BiAgSr₃O₆ (space group R3̄c, #167) by HSE06 -> electronic dielectric constant 3.86, refractive index 1.97, Δn 0.084, below-gap reflectance 0.106, electronic polarizability αe 19.9 Å³ per formula unit
MnZn₂O₃ (space group Cc, #9) by r2SCAN+U -> average second-order on-site IFC of Zn atoms 171 N/m, average second-order on-site IFC of Mn atoms 166 N/m, average second-order on-site IFC of O atoms 192 N/m